Calculated properties

crystal	space group	system	theory	remark	highest zone-center phonon frequency [cm-1]
NaO3Br	P213	at the lattice parameters of NaO3Cl	GGA-PBEsol	without LO-TO splitting	806
ScCu2	I4/mmm	-	PET-OMat-S (machine-learned potential)	without LO-TO splitting	252
Na3NbO8	I-42m	-	MACE-MPA-0 (machine-learned potential)	without LO-TO splitting	854
ScGaO3	C2/m	-	MACE-MPA-0 (machine-learned potential)	without LO-TO splitting	686